We ran r2SCAN on r2SCAN+rVV10 geometries on a surface Rh atom (bonded to 9 Rh, and to 2 C of the adsorbate; 0.2 Å above the adsorbate-free surface's top heavy atom; one of 2 alike) beside reacted MgCp2 (split into C5H5Mg (on Rh) and C5H5 (on Rh)) on bare Rh(111) (coverage 1.01 per nm²) (remark: other products may be lower) and found that its net Bader charge of the rhodium atom in the ground state is 0.06 e and its Bader charge on Rh in the core-hole state, including the charge of the hole is -0.06 e.